Simulation summary

| formula | symmetry | system | theory | workfunction [eV] | measured |
|---|---|---|---|---|---|
| PtNiSi2 (010) surface | Pmc21 | film 17.6 angstroms in thickness | PBEsol | 4.79 | - |
| B20-type manganese monogermanide (001) surface | - | film 4.7 angstroms in thickness | rSCAN | 4.46 | - |
| HfTaS2Te2 | P2/m | sheet, 1 layer | rVV10 | 4.72 | - |
| WP | P-6m2 | (11-20) surface, 8.0 Å film | PBE | 4.46 | - |
| indium antimonide (InSb) | - | (110)-oriented slab, thickness ≈ 9 Å, N substituted for the outermost Sb | PBEsol | 4.54 | - |
| AgCuZn2 (110) surface | P4/mmm | film 6.4 angstroms in thickness | PBE | 4.44 | - |
| delta-AuSn | P63/mmc | (10-10) surface, 18.8 Å film | r2SCAN | 4.39 | - |
| niobium digermanide (NbGe2) | I4/mmm | (001) surface plane, film 17.0 angstroms in thickness | r2SCAN | 4.22 | - |
| rutile vanadium dioxide (100) surface | - | film 9.1 angstroms in thickness | PBEsol | 5.70 | VO2 (P21/c): work function = 4.81 eV |
| TiNbGe4 (110) surface | F222 | film 4.3 angstroms in thickness | PBEsol | 4.50 | - |
| HfMoAs4 (010) surface | Cm | film 6.7 angstroms in thickness | PBEsol | 4.52 | - |
| MnFeCo2 (110) surface | P4mm | film 3.4 angstroms in thickness | LDA | 4.66 | - |
| PtNi2CuAl6 (11-20) surface | P3m1 | film 8.2 angstroms in thickness | r2SCAN | 4.81 | - |
| TiTa2NbC4 (11-20) surface | R3m | film 4.7 angstroms in thickness | PBE | 4.02 | - |
| HfZrSi2 (010) surface | Pmc21 | film 15.9 angstroms in thickness | r2SCAN | 3.90 | - |
| PdNi5Al6 (001) surface | C2/m | film 12.3 angstroms in thickness | BLYP | 4.09 | - |
| Zr2Si | I4/mcm | (100) surface, 9.8 Å film | LDA | 3.14 | - |
| pentascandium octachloride (Sc5Cl8) | C2/m | two-dimensional structure, 2-layer | LDA | 3.73 | - |
| β-molybdenum disilicide (0001) surface | P6222 | film 13.1 angstroms in thickness | PBEsol | 4.26 | MoSi2 (I4/mmm): work function = 4.73 eV |
| α-ZrSi | Pnma | (010) surface, 7.5 Å film | PBE | 3.66 | - |
| TaMo (100) surface | Cmmm | film 6.4 angstroms in thickness | PBEsol | 4.01 | - |
| TiMoN2 (11-20) surface | P-6m2 | film 4.3 angstroms in thickness | PBE | 3.79 | - |
| RuB2 | - | (100) film, about 7 Å thick, with Co for the outermost Ru | PBEsol | 5.08 | - |
| PtCuAl4 | R-3m | (11-20) surface, 6.2 Å film | PBEsol | 4.54 | - |